Simulation summary

| crystal | case | theory | remark | C_Q(¹⁷O) [MHz] |
|---|---|---|---|---|
| amorphous In-Zn oxide (In:Zn = 1:1) | O atom (bonded to 1 In and 3 Zn at 2.02 to 2.23 Å), defect-free, quenched sample 6 | r2SCAN with semicore states | such values missed their lab check; a learned potential made the glass | 3.17 |